DFT results

## W2Mo2SeTe7 (P3m1)
HSE06 results
calculated smallest direct gap: 0.823 eV
hole mass (harmonic mean over directions): 1.334 m_e

## Ni2Cu3 (Immm, #71), under biaxial strain of +1% in the (100) plane
MEAM (force field) results
volume: 11.6 Å³ per atom

## Ti6SnBi2 (P-62m, #189)
r2SCAN+SOC results
formation energy: -0.18 eV per atom

## Na3InCl6 (R3, #146)
PBEsol+SOC results
volume: 24.9 Å³ per atom

## BaAgIn6 (P4/mmm, #123)
PBEsol results
volume: 26.9 Å³ per atom

## NiF3 (Pm-3m, #221)
LDA+U results
remark: doubtful
spin polarisation near the Fermi level: 87.63 %
largest spin moment on one atom: 1.310 μB

## MnIrO4 (P21)
optB88-vdW results
density of states within about 0.4 eV of the Fermi level: 0.507 states/eV per atom
spin polarisation near the Fermi level: 30.48 %
largest spin moment on one atom: 2.812 μB

## Mg3BN3 (P6_3/mmc, #194)
PET-OMat-S (machine-learned potential) results
formation energy: -0.92 eV per atom

## C3H9ClSi (P2_1/m, #11), pressure: 4 GPa
LDA results
calculated band gap: 6.17 eV

## SmAsSe (P4/nmm, #129)
PBEsol results
density of states within about 0.2 eV of the Fermi level: 2.763 states/eV per atom
spin polarisation near the Fermi level: 88.61 %
largest spin moment on one atom: 5.196 μB

## Fe2PtB2 (P4/mbm)
HSE06 results
net magnetic moment: 1.17 μB per atom

## CoRu8 (I4/mmm), on the lattice of CoNi8
HISS results
density of states within about 0.2 eV of the Fermi level: 0.609 states/eV per atom

## Ni2InSn3 (P-4m2, #115)
BEEF-vdW results
remark: doubtful: it includes the strain energy of another functional's geometry
energy relative to the Pn-3m order: 2.924 meV/atom

## FeTa2TeS5 (Cm, #8)
HISS results
calculated band gap: 0.00 eV

## Sr3GeH2 (Cmcm, #63), in the Sr3PbH2 lattice
r2SCAN+rVV10 results
calculated smallest direct gap: 0.377 eV

## MnFePtCo (Imm2, #44)
PBEsol results
volume: 11.9 Å³ per atom

## PdNi2 (C2/m)
PET-OMat-S (machine-learned potential) results
formation energy: 0.03 eV per atom

## Sc4La4Sb3As (Amm2)
r2SCAN results
volume: 26.5 Å³ per atom

## SnZn7S7Se (P3m1, #156)
PBEsol results
remark: doubtful: the gap is so narrow that the bands may be inverted
hole mass (harmonic mean over directions): 0.569 m_e

## NiPdIn2 (Pmm2, #25), under biaxial strain of -0.5% in the (001) plane
PBEsol results
volume: 16.0 Å³ per atom

## CsK5Sb2 (P3m1, #156)
r2SCAN results
mean electron effective mass: 0.17 electron masses

## Co3Pd (P-6m2, #187), FM ordering
WC results
net magnetic moment: 1.34 μB per atom

## GeHfO3 (R3m)
HSE06 results
calculated smallest direct gap: 4.798 eV
shear modulus (Hill average): 52.46 GPa
Young's modulus (Hill average): 139.2 GPa
elastic constant C11: 265.9 GPa
elastic constant C12: 144.8 GPa
elastic constant C13: 86.21 GPa

## CH6F6N3As (R-3m, #166)
HSE06+D3 results
calculated band gap: 5.26 eV